{"formula": "CaMg2Sb2", "sg": "P-3m1", "case": "+0.5% biaxial strain in the (0001) plane", "xc": "HSE06", "calculated bandgap [eV]": 1.2}
{"formula": "BN", "sg": "F-43m", "case": "+0.5% biaxial strain in the (111) plane", "lab value": "unstrained BN (cubic, F-43m): band gap 6.4 eV", "xc": "PW91", "calculated bandgap [eV]": 4.5}
{"formula": "scandium chloride (ScCl₃)", "sg": "Pm3̄m, cubic", "xc": "AM05", "calculated bandgap [eV]": 2.5}
{"formula": "B₂AsSb", "sg": "P4̄m2, tetragonal", "case": "-2.25% (001) biaxial strain", "xc": "GW (G0W0@PBEsol)", "calculated bandgap [eV]": 1.0}